| Formula | Space group | System | Functional | Remark | Result |
|---|---|---|---|---|---|
| Mg3Cd5S8 | R3m | neutral Mg-on-Cd antisite (site 2 of 5), 48-atom cell | TASK | - | computed largest eigenvalue gap in the neighborhood of the Fermi level 3.285 eV; computed electronic gap between occupied and empty levels 3.285 eV |
| AgCu7 | Cmmm | Li atom occupying an Ag lattice site (LiAg), substitution level 1/4 | DFT-HSE06 | - | density of states within about 0.4 eV of the Fermi energy 0.220 states/eV per atom |
| Ga4Al2N5P | R3 | neutral N vacancy (site 1 of 3), 24-atom cell | DSH | - | computed electronic gap between occupied and empty levels 1.457 eV; net spin magnetic moment per cell 1 Bohr magnetons; max. atomic spin moment m_s 0.085 Bohr magnetons |
| Ag3Cd2HgP3S12 | C2 | - | DFT-r2SCAN | - | mass density 3.966 g/cm^3; average distance from each atom to its closest neighbor 2.189 Å; cell length a 18.92 Å; cell length b 9.559 Å; unit-cell parameter c 5.986 Å; lattice parameter β (conventional cell) 108.4 ° |
| SrPb4Se5(0 1 0) surface | Immm | t_film = 12.2 Å | HSEsol | - | computed minimum direct energy gap 1.623 eV |
| K3CrH6 | Fm-3m | neutral Cr interstitial, 40-atom cell | AM05 | doubtful: the moment doesn't fit the electron count, so bands are partly filled on this k-mesh | net spin magnetic moment per cell 17.4 Bohr magnetons; max. atomic spin moment m_s 3.890 Bohr magnetons |
| Hf3TiN4 | C2/m | O atom occupying a N lattice site (ON) (site 1 of 5), substitution level 1/24 | DFT-HSE06 | doubtful: it includes the strain energy of another functional's geometry | ΔE_sub -1.10 eV |
| Y6Ge2SnSe3 | P-1 | - | DFT (LDA) | - | density of states within about 0.4 eV of the Fermi energy 0.289 states/eV per atom |
| Sr2Pd2Ag(1 0 0) surface | P4/mbm | t_film = 7.4 Å | r²SCAN+SOC | - | work function φ 2.47 eV |
| Li6TaNb4VCo6Al6 | P1 | - | DFT-HSE06 | - | effective mass of electrons 1.50 mₑ |
| HfMoNi6 | P-6m2 | Mn atom occupying a Ni lattice site (MnNi) (site 1 of 2), substitution level 1/18 | DFT-HSE06 | - | ΔE_sub 2.46 eV |
| CaLa2Ir(11-20) surface | R-3m | t_film = 8.3 Å | HSE12+SOC | doubtful: it includes the strain energy of another functional's geometry | surface formation energy 0.81 J m⁻² |